Computed values

Task: estimate the r2SCAN with HSE06 band edges result for W_i in ferroelectric lithium niobate (chemical potentials referenced to the elemental phases) (remark: a lower state may be missing; an unsure finite-size correction; the guest may have taken a host atom's site; not checked against measurements).
Answer: E_form (E_F at midgap) -3.93 eV and favoured charge state with the Fermi energy at the middle of the band gap 6 e

Task: estimate the HSE06 ΔSCF on r2SCAN geometries result for an O atom (neighbours Zn at 2.04 Å (which has 4 O), In at 2.09 Å (5 O), Ga at 2.11 Å (5 O), In at 2.16 Å (6 O); 2.79 Å from the defect) at interstitial H (charge -1; as H on metal; nearest metals In at 1.9 Å, In at 2.1 Å, In at 2.9 Å, In at 3.0 Å and Zn at 3.4 Å) in a-In–Ga–Zn–O with cation ratio In:Ga:Zn = 4:1:1 (remark: not checked against measurements; a learned potential made the glass; usually not the lowest form at this charge; without the cell's charged background, about 0.2 eV higher per unit of positive charge).
Answer: O 1s chemical shift in binding energy, referenced to the average of all O sites in the defect-free film -0.24 eV

Task: estimate the r2SCAN + Landauer transport result for Ti at the (11-22)[1-100] symmetric tilt grain boundary in hcp Ru (substituting for Ru, 4.23 solute atoms per nm²) (remark: this method missed its lab check on pure metals' clean boundaries; may not be converged).
Answer: solute-induced increase in specific grain boundary resistance 0.205 fΩ m², ASR (area-specific resistance) 0.597 fΩ m², average electron reflection coefficient 50.1 % and Landauer conductance per unit cross-sectional area 0.8392 ×10¹⁵ S/m²

Q: What does rev-vdW-DF2//r2SCAN+rVV10 give for the reaction GeH3SiH3(g) → GeH3* + SiH3* (dissociative adsorption; the two halves go to opposite ends of two neighbouring dimers) at whichever two nearby dimer atoms give the lowest path (bare Si and bare Si) on bare silicon (001) wafer surface, 2×1 reconstructed (2.36 nm² surface cell) (remark: not checked against measurements)?
A: The pre-reaction adsorption energy, negative when bound is -0.68 eV and the energy of reaction from isolated reactants to product, at the best site identified is -2.36 eV.